DFT-HSE06 run on monoclinic (P21/c) Hf0.5Zr0.5O2 with Ti on 3.12% of the cation sites, stress-free, one quasi-random Zr16Hf15TiO64 cell (remark: not checked against measurements) finished: smallest pseudocubic lattice constant = 5.129 Å, intermediate edge length of the pseudocubic cell = 5.176 Å, longest edge of the pseudocubic cell = 5.308 Å
DD-PBE0 on HSE06 geometries run on β-gallium sesquioxide, point defect W_Ga, charge +2, spin 1/2, on the Ga site with 6 O at a mean 2.00 Å, about Cs symmetry, nucleus: W with 6 O at 1.91 to 2.07 Å, part of the defect and with the most spin (remark: transition-metal guests' couplings missed their lab check; much of the isotropic part may be the PAW potential's error; the PAW potential made test molecules' isotropic parts too large; the orbital term is left out, and may be large; the isotropic part lacks core polarization) finished: ¹⁸³W isotropic hyperfine coupling constant = -163 MHz